First-principles data

r2SCAN+rVV10 run on HgGa2Se2 (space group R-3m) finished: in-plane (ab) hole effective mass = 2.6 m₀, effective hole mass along the crystallographic c axis = 0.13 m₀
r2SCAN + spin-orbit coupling run on C19H15N3O3 (space group P-1) finished: r2SCAN gap with SOC = 2.45 eV